{"formula": "SrCaCuGe3", "sg": "Fmmm", "xc": "r2SCAN meta-GGA", "ρλ product along the least favorable axis [×10⁻¹⁶ Ω m²]": 115}
{"formula": "Cr2NiB2", "sg": "P4/mbm", "xc": "r2SCAN meta-GGA", "ρλ product along the least favorable axis [×10⁻¹⁶ Ω m²]": 18.0}
{"formula": "Au2HfAl", "sg": "P6_3/mmc", "xc": "r2SCAN meta-GGA", "ρλ product along the least favorable axis [×10⁻¹⁶ Ω m²]": 17.8}
{"formula": "TiNi4Ga3", "sg": "P4/mmm", "xc": "r2SCAN meta-GGA", "ρλ product along the least favorable axis [×10⁻¹⁶ Ω m²]": 10.1}
{"formula": "Y8RuCu2", "sg": "C2/m", "xc": "r2SCAN meta-GGA", "ρλ product along the least favorable axis [×10⁻¹⁶ Ω m²]": 46.8, "spin polarization P of the electric current [%]": 9}
{"formula": "ZrNiGa2", "sg": "Cmcm", "xc": "r2SCAN meta-GGA", "ρλ product along the least favorable axis [×10⁻¹⁶ Ω m²]": 23.9}
{"formula": "V3W2Mo3", "sg": "Immm", "xc": "r2SCAN meta-GGA", "ρλ product along the least favorable axis [×10⁻¹⁶ Ω m²]": 12.8}
{"formula": "WPd6Cu5", "sg": "Cmmm", "xc": "r2SCAN meta-GGA", "ρλ product along the least favorable axis [×10⁻¹⁶ Ω m²]": 28.4}